Computed values

a single Mo adatom on 1.5% biaxially tensile-strained Al(111) was studied in transition-state theory on RPBE with r²SCAN+rVV10's prefactor (remark: not checked against measurements; functionals disagree on its spin; the prefactor is assumed, and may be tenfold off), where its atomic exchange rate per path, adatom with surface atom, at 25 °C equals 5.8e+10 s⁻¹ and its atomic exchange rate per path, adatom with surface atom, at 100 °C equals 1.3e+11 s⁻¹.